Computed values

V_{S}^0 (next to 4 Pb and 2 Sn) in Pb5SnS4Se2 (space group P-1) (24-site supercell) was studied in GGA-PBE, where its mean outward relaxation of the nearest neighbours around the defect equals -0.056 Å and its largest displacement of a host atom equals 0.375 Å.
Within GGA-PBEsol, V_{P}^0 in filled skutterudite LaFe4P12 (34-site supercell) is found to have a mean outward relaxation of the nearest neighbours around the defect of 0.128 Å and a largest displacement of a host atom of 0.251 Å.
Within GGA-PBE, V_{Si}^0 (next to 1 Ge and 3 Si) in GeSi3 (space group P3m1) (biaxial ε∥ = -1.5% on (0001), 36 atoms/cell) is found to have a mean outward relaxation of the nearest neighbours around the defect of -0.205 Å and a largest displacement of a host atom of 0.421 Å.
Within GGA-PBE, Al_{Cu}^0 in 2H delafossite copper(I) aluminate (biaxial ε∥ = -2.4% on (0001), 32 atoms/cell) is found to have a mean outward relaxation of the nearest neighbours around the defect of 0.027 Å and a largest displacement of a host atom of 0.027 Å.
Ga_{Se}^0 in Ga4SeS3 (space group P3m1) (biaxial ε∥ = -0.8% on (0001), 32 atoms/cell) was studied in rev-vdW-DF2, where its mean outward relaxation of the nearest neighbours around the defect equals -0.090 Å and its largest displacement of a host atom equals 0.181 Å.
As_{P}^0 (site 1 of 5) in GaAl6P5As2 (space group R3m) (42-site supercell) was studied in GGA-PBE, where its mean outward relaxation of the nearest neighbours around the defect equals 0.063 Å and its largest displacement of a host atom equals 0.064 Å.
V_{Sb}^0 in paraelectric antimony sulfide iodide (24-site supercell) was studied in r²SCAN+D3(BJ), where its mean outward relaxation of the nearest neighbours around the defect equals 0.118 Å and its largest displacement of a host atom equals 2.170 Å.
Within r²SCAN, a neutral As-on-Zn antisite in ZnSnAs2 (space group R3m) (28-atom cell) is found to have a mean outward relaxation of the nearest neighbours around the defect of 0.108 Å and a largest displacement of a host atom of 0.239 Å.
V_{Si}^0 (site 8 of 10) in GeCSi10 (space group P1) (48-site supercell) was studied in GGA-PBE, where its mean outward relaxation of the nearest neighbours around the defect equals -0.518 Å and its largest displacement of a host atom equals 1.500 Å.
Te_{S}^0 (site 1 of 2) in Pb4S2SeTe (space group P2/m) (32-site supercell) was studied in GGA-PBE, where its mean outward relaxation of the nearest neighbours around the defect equals 0.141 Å and its largest displacement of a host atom equals 0.157 Å.
Within r²SCAN, a neutral W vacancy in TaWO4 (space group Cmmm) (24-atom cell) is found to have a mean outward relaxation of the nearest neighbours around the defect of 0.150 Å and a largest displacement of a host atom of 0.256 Å.
A neutral Ge vacancy (site 2 of 2) in Si2CGe (space group R3m) (32-atom cell) was studied in r²SCAN, where its mean outward relaxation of the nearest neighbours around the defect equals -0.486 Å and its largest displacement of a host atom equals 0.576 Å.
Within GGA-PBE, V_{O}^0 (next to 2 Al and 1 Ga) in InGaAl2O6 (space group Cm) (30-site supercell) is found to have a mean outward relaxation of the nearest neighbours around the defect of -0.016 Å and a largest displacement of a host atom of 0.428 Å.
Within GGA-PBEsol, V_{Sn}^0 (10-fold site) in Zr2PtNiSn2 (space group R3m) (24-site supercell) is found to have a mean outward relaxation of the nearest neighbours around the defect of 0.008 Å and a largest displacement of a host atom of 0.092 Å.
V_{P}^0 (site 3 of 4) in Ga3AlP4 (space group P3m1) (32-site supercell) was studied in GGA-PBEsol, where its mean outward relaxation of the nearest neighbours around the defect equals -0.146 Å and its largest displacement of a host atom equals 0.317 Å.
Within GGA-PBEsol, V_{Ge}^0 (site 2 of 2) in CdZnGe2O6 (space group R3) (40-site supercell) is found to have a mean outward relaxation of the nearest neighbours around the defect of 0.305 Å and a largest displacement of a host atom of 0.458 Å.
Within PBE+D3(BJ), V_{Hf}^0 in HfSSe (space group P3m1) (27-site supercell) is found to have a mean outward relaxation of the nearest neighbours around the defect of 0.195 Å and a largest displacement of a host atom of 1.022 Å.
Li_{Pt}^0 (site 1 of 3) in Li4Pt3Pd3B2 (space group P21) (24-site supercell) was studied in GGA-PBEsol, where its mean outward relaxation of the nearest neighbours around the defect equals 0.220 Å and its largest displacement of a host atom equals 0.281 Å.
Within GGA-PBEsol, V_{Ba}^0 (9-fold site) in Ba2CoO4 (space group Pnma) (28-site supercell) (remark: not the ground state) is found to have a mean outward relaxation of the nearest neighbours around the defect of 0.105 Å and a largest displacement of a host atom of 0.400 Å.
Within GGA-PBEsol, a neutral W-on-Pd antisite in WPtPd (space group Imm2) (under -1.2% of biaxial strain in the (001) plane (on the ordered crystal's own axes), 27-atom cell) is found to have a mean outward relaxation of the nearest neighbours around the defect of -0.009 Å and a largest displacement of a host atom of 0.030 Å.
Within r²SCAN, V_{Cu}^0 in IrCu (space group P4/mmm) (32-site supercell) is found to have a mean outward relaxation of the nearest neighbours around the defect of -0.043 Å and a largest displacement of a host atom of 0.045 Å.
Nb_{Se}^0 (site 2 of 4) in NbW3Se8 (space group Pmm2) (24-site supercell) was studied in PBE+D3(BJ), where its mean outward relaxation of the nearest neighbours around the defect equals 0.013 Å and its largest displacement of a host atom equals 0.182 Å.
Within r²SCAN, V_{Te}^0 in Na4Ag4SeSTe2 (space group I4mm) (24-site supercell) is found to have a mean outward relaxation of the nearest neighbours around the defect of -0.098 Å and a largest displacement of a host atom of 0.341 Å.
Within GGA-PBEsol, V_{B}^0 (site 2 of 6) in B2NP (space group Cm) (24-site supercell) (remark: doubtful: the result may have an error that comes from the set-up or the analysis) is found to have a mean outward relaxation of the nearest neighbours around the defect of 0.207 Å.
Within GGA-PBEsol, Al_{Ti}^0 in TiTaCo3Al3 (space group P-4m2) (32-site supercell) is found to have a mean outward relaxation of the nearest neighbours around the defect of -0.010 Å and a largest displacement of a host atom of 0.057 Å.
Pd_{S}^0 in tetrapalladium sulfide (Pd4S) (space group P-421c) (40-site supercell) was studied in GGA-PBEsol, where its mean outward relaxation of the nearest neighbours around the defect equals 0.163 Å and its largest displacement of a host atom equals 0.194 Å.
Within r²SCAN, V_{Be}^0 in B3 beryllium sulphide (54-site supercell) is found to have a mean outward relaxation of the nearest neighbours around the defect of 0.079 Å and a largest displacement of a host atom of 0.079 Å.
Within GGA-PBE, a neutral As vacancy in In3P2As (space group I-4m2) (30-atom cell) is found to have a mean outward relaxation of the nearest neighbours around the defect of -0.335 Å and a largest displacement of a host atom of 0.404 Å.
Within GGA-PBEsol, V_{Zn}^0 (site 1 of 4) in Cd2Zn4Se3Te3 (space group P3m1) (36-site supercell) is found to have a mean outward relaxation of the nearest neighbours around the defect of -0.209 Å and a largest displacement of a host atom of 0.261 Å.
Within r²SCAN, a neutral Ga vacancy (site 2 of 2) in InGa2AlSb4 (space group R3m) (32-atom cell) is found to have a mean outward relaxation of the nearest neighbours around the defect of -0.208 Å and a largest displacement of a host atom of 0.320 Å.
V_{Sn}^0 (4-fold site) in Sn2Si4C3Ge3 (space group P3m1) (36-site supercell) was studied in GGA-PBEsol, where its mean outward relaxation of the nearest neighbours around the defect equals 0.244 Å and its largest displacement of a host atom equals 0.294 Å.
Within r²SCAN, V_{P}^0 (site 3 of 5) in InGa3AlP5 (space group R3m) (40-site supercell) is found to have a mean outward relaxation of the nearest neighbours around the defect of -0.117 Å and a largest displacement of a host atom of 0.439 Å.